Computed values

Task: estimate the HSE06 result for a lead substitutional on gallium in chalcopyrite copper gallium telluride (No. 122) (1 in 8).
Answer: calculated max. energy gap near EF 0.281 eV and calculated ε(lowest unoccupied) − ε(highest occupied) 0.000 eV
In the lab, undoped CuGaTe2 (chalcopyrite, I-42d) shows a band gap of 1.18 eV.

Q: What does BEEF-vdW give for a two-dimensional (2D) nanosheet of ScClI₂ (No. 12) (2 layers)?
A: The electron affinity (EA) is 4.4 eV.

Q: What does PBEsol give for the (001) surface of LiScF4 (I41/a) (7.5 Å film)?
A: The electron affinity (EA) is 3.1 eV.

Task: estimate the r2SCAN result for a neutral vacant aluminum site (next to 8 Al, 2 Mo and 2 Ta) in TaMoCuAl₈ (No. 8) (33-atom cell, from the pure elements).
Answer: defect formation energy 2.1 eV

Q: What does r2SCAN give for the Ba₂AuSi(11-20) surface (No. 160) (6.7 Å film)?
A: The workfunction is 2.4 eV.

Task: estimate the PBEsol result for RbInP (No. 12).
Answer: ΔHf -0.4 eV atom⁻¹

Q: What does PBEsol give for Tl₂PbI₄ (No. 12)?
A: The ΔHf is -0.8 eV atom⁻¹.

Task: estimate the r2SCAN result for an iron substitutional on zinc (4-fold site) in tetragonal zinc orthotitanate (1 in 8) (remark: doubtful).
Answer: calculated max. energy gap near EF 1.833 eV
In the lab, undoped Zn2TiO4 (cubic inverse spinel, Fd-3m) shows an optical gap of 3.56 eV (direct Tauc plot, phase assigned within multiphase powder, diffuse reflectance Tauc plot).

Task: estimate the r2SCAN result for BaAgAsTe₃ (No. 11).
Answer: minimum distance between any two atoms 2.721 Å

Task: estimate the PBEsol result for the Y₂Rh₂Zn(100) surface (No. 15) (9.5 Å film).
Answer: DOS within ~0.2 eV of EF 0.644 states/eV per atom

Task: estimate the SOGGA result for a strontium substitutional on bismuth (6-fold site) in pilsenite (Bi₄Te₃) (1 in 16).
Answer: ΔE_sub -2.3 eV

Task: estimate the r2SCAN result for Nb substituting for Cd in stannite Cu2CdSnS4 (I-42m) (1 in 4).
Answer: ΔE_sub 0.6 eV

Q: What does PBEsol give for the ZrPd₂In(110) surface (No. 123) (7.2 Å film)?
A: The surface energy γ is 1.2 J m-2.

Q: What does r2SCAN+rVV10 give for the TaNb₂Mo₃(010) surface (No. 65) (4.6 Å film)?
A: The surface energy γ is 3.0 J m-2.

Q: What does r2SCAN give for a neutral cobalt-on-manganese antisite defect in Ti₂MnIr₂CoAl₂ (No. 115) (32-atom cell) (remark: doubtful)?
A: The DOS within ~0.4 eV of EF is 0.268 states/eV per atom, the spin polarisation in the vicinity of the Fermi level is 67.70 %, the cell spin magnetic moment is 8 μ_B and the largest atomic spin magnetic moment is 3.722 μ_B.

Q: What does HSE06 give for a lead substitutional on indium (site 2 of 3) in In₃Al₄As₅Sb₂ (No. 8) (1 in 9) (remark: doubtful: it includes the strain energy of another functional's geometry)?
A: The ΔE_sub is 1.6 eV.